Crystal, Symmetry, Method, Result
orthorhombic Sc3Hf2Zn3, "Immm, orthorhombic", r2SCAN, mean Bader basin volume V_Bader of Sc 12.5 Å³; mean Bader basin volume V_Bader of Hf 23.3 Å³; mean Bader basin volume V_Bader of Zn 24.0 Å³
hexagonal MnNi6Sn, "P-6m2, hexagonal", r2SCAN, mean Bader basin volume V_Bader of Mn 10.8 Å³; mean Bader basin volume V_Bader of Ni 11.8 Å³; mean Bader basin volume V_Bader of Sn 14.7 Å³
CePdSb2, P4/nmm, r2SCAN, mean Bader basin volume V_Bader of Ce 21.5 Å³; mean Bader basin volume V_Bader of Pd 19.4 Å³; mean Bader basin volume V_Bader of Sb 29.4 Å³
monoclinic Mo2Pd3Pt2, "C2/m, monoclinic", r2SCAN, mean Bader basin volume V_Bader of Mo 13.2 Å³; mean Bader basin volume V_Bader of Pd 14.8 Å³; mean Bader basin volume V_Bader of Pt 17.3 Å³
V5Mo4Zn, P4/mmm, r2SCAN, mean Bader basin volume V_Bader of V 11.0 Å³; mean Bader basin volume V_Bader of Mo 17.9 Å³; mean Bader basin volume V_Bader of Zn 15.5 Å³
orthorhombic Rb5BiO4F2, "Amm2, orthorhombic", r²SCAN+rVV10, mean Bader basin volume V_Bader of Rb 26.5 Å³; mean Bader basin volume V_Bader of Bi 18.9 Å³; mean Bader basin volume V_Bader of O 19.8 Å³; mean Bader basin volume V_Bader of F 18.6 Å³
trigonal TlAgRhF6, "P312, trigonal", r2SCAN, mean Bader basin volume V_Bader of Tl 31.1 Å³; mean Bader basin volume V_Bader of Ag 20.5 Å³; mean Bader basin volume V_Bader of Rh 10.9 Å³; mean Bader basin volume V_Bader of F 15.7 Å³
TiVCr, Amm2, r2SCAN, mean Bader basin volume V_Bader of Ti 11.3 Å³; mean Bader basin volume V_Bader of V 14.8 Å³; mean Bader basin volume V_Bader of Cr 16.2 Å³
Mg2Rh2PdZn5, P4/mbm, r2SCAN, mean Bader basin volume V_Bader of Mg 6.2 Å³; mean Bader basin volume V_Bader of Rh 22.6 Å³; mean Bader basin volume V_Bader of Pd 20.2 Å³; mean Bader basin volume V_Bader of Zn 15.3 Å³
cubic MgPdCu4, "F-43m, cubic", r2SCAN, mean Bader basin volume V_Bader of Mg 5.6 Å³; mean Bader basin volume V_Bader of Pd 19.8 Å³; mean Bader basin volume V_Bader of Cu 13.4 Å³
K2Sb2SeS3, P1, r²SCAN+rVV10, mean Bader basin volume V_Bader of K 21.4 Å³; mean Bader basin volume V_Bader of Sb 27.8 Å³; mean Bader basin volume V_Bader of Se 37.4 Å³; mean Bader basin volume V_Bader of S 33.8 Å³
monoclinic KHgBrF2, "P21/m, monoclinic", r²SCAN+rVV10, mean Bader basin volume V_Bader of K 20.2 Å³; mean Bader basin volume V_Bader of Hg 21.1 Å³; mean Bader basin volume V_Bader of Br 37.5 Å³; mean Bader basin volume V_Bader of F 14.9 Å³
orthorhombic LaPdPt2Ga2, "Cmmm, orthorhombic", r2SCAN, mean Bader basin volume V_Bader of La 21.4 Å³; mean Bader basin volume V_Bader of Pd 18.8 Å³; mean Bader basin volume V_Bader of Pt 21.9 Å³; mean Bader basin volume V_Bader of Ga 12.9 Å³
tetragonal KTeOF3, "P42/n, tetragonal", r2SCAN, mean Bader basin volume V_Bader of K 19.8 Å³; mean Bader basin volume V_Bader of Te 16.8 Å³; mean Bader basin volume V_Bader of O 15.4 Å³; mean Bader basin volume V_Bader of F 16.1 Å³
AcAg2Ge2, I4/mmm, r2SCAN, mean Bader basin volume V_Bader of Ac 25.6 Å³; mean Bader basin volume V_Bader of Ag 20.6 Å³; mean Bader basin volume V_Bader of Ge 21.7 Å³
rhombohedral Ag6Ga, "R-3m, rhombohedral", r2SCAN, mean Bader basin volume V_Bader of Ag 17.4 Å³; mean Bader basin volume V_Bader of Ga 15.7 Å³
tetragonal ordered Mg0.25Zn0.75Zr, "P4/mmm, tetragonal", r2SCAN, mean Bader basin volume V_Bader of Mg 6.7 Å³; mean Bader basin volume V_Bader of Zr 19.6 Å³; mean Bader basin volume V_Bader of Zn 22.6 Å³
tetragonal MgZnGeO4, "P4122, tetragonal", r2SCAN, mean Bader basin volume V_Bader of Mg 4.5 Å³; mean Bader basin volume V_Bader of Zn 10.7 Å³; mean Bader basin volume V_Bader of Ge 6.1 Å³; mean Bader basin volume V_Bader of O 12.6 Å³
tetragonal HfPdAg, "P4/nmm, tetragonal", r2SCAN, mean Bader basin volume V_Bader of Hf 13.6 Å³; mean Bader basin volume V_Bader of Pd 19.6 Å³; mean Bader basin volume V_Bader of Ag 19.7 Å³
monoclinic Mg2In5, "C2/c, monoclinic", r2SCAN, mean Bader basin volume V_Bader of Mg 8.8 Å³; mean Bader basin volume V_Bader of In 30.7 Å³
monoclinic NaLiNpS3, "P21/m, monoclinic", r2SCAN, mean Bader basin volume V_Bader of Na 9.2 Å³; mean Bader basin volume V_Bader of Li 4.1 Å³; mean Bader basin volume V_Bader of Np 19.2 Å³; mean Bader basin volume V_Bader of S 32.9 Å³
tetragonal AgZn2AlO4, "I-42m, tetragonal", r2SCAN, mean Bader basin volume V_Bader of Ag 18.3 Å³; mean Bader basin volume V_Bader of Zn 10.4 Å³; mean Bader basin volume V_Bader of Al 3.5 Å³; mean Bader basin volume V_Bader of O 13.6 Å³
tetragonal ZrNiRhSi2, "I-4m2, tetragonal", r2SCAN, mean Bader basin volume V_Bader of Zr 14.0 Å³; mean Bader basin volume V_Bader of Ni 12.4 Å³; mean Bader basin volume V_Bader of Rh 18.2 Å³; mean Bader basin volume V_Bader of Si 13.7 Å³
tetragonal Zr2NbRu5Si2, "P4/mbm, tetragonal", r2SCAN, mean Bader basin volume V_Bader of Zr 13.2 Å³; mean Bader basin volume V_Bader of Nb 13.4 Å³; mean Bader basin volume V_Bader of Ru 18.8 Å³; mean Bader basin volume V_Bader of Si 10.2 Å³